Formula	Case	Method	Remark	Binding energy offset of the hafnium 4f7/2 photoemission peak from the substrate's own peak [eV]	Hf 4f7/2 BE shift from the substrate line (initial-state part only) [eV]	Final-state contribution to the Hf 4f7/2 core-level shift relative to the substrate peak [eV]
amorphous HfO2 surface with OH at an areal density of 6.7 nm⁻²	surface Hf atom (bonded to 6 O, and to O of the adsorbate; 3.2 Å below the adsorbate-free surface's top heavy atom) beside intact adsorbed tBuCOOH, 0.84 nm⁻² coverage	r2SCAN ΔSCF on r2SCAN+rVV10 geometries	its lab check passed, but had no case like this; one small patch, and a learned potential made the glass; at best metastable, as a reacted form is lower; less sure for a transition metal in a compound	0.34	0.25	0.09